Computed values

Calculations on monoclinic La₄PdPtSi₆ (C2) with SCAN (remark: doubtful: it includes the strain energy of another functional's geometry) yield a formation energy referenced to the Imm2 phases of La₂PdSi₃ and La₂PtSi₃ of -1.020 meV/atom.